Within r2SCAN+D3(BJ), monoclinic silyl fluoride [P2_1/c] (remark: doubtful) is found to have an effective mass of electrons of 0.90 m_e.

Within GGA-PBEsol, rhombohedral cesium tin fluoride [R3c] (remark: doubtful) is found to have an effective mass of electrons of 1.03 m_e.